Calculated properties

With ωB97X-D3(BJ), we obtain for gaseous NbCl5(thf)⁺ (doublet, cation of: pentachloro(tetrahydrofuran)niobium) a distance from the Nb centre to the nearest ligand Cl atom of 2.218 Å, a center-to-ligand d<sub>max</sub>(Nb–Cl) of 2.456 Å, a R_Nb–O of 2.174 Å, a θ<sub>min</sub>(Cl–Nb–Cl) of 62 deg, a largest Cl–Nb–Cl bond angle of 155 deg and a smallest angle subtended at niobium by its chlorine and oxygen neighbours of 82 deg.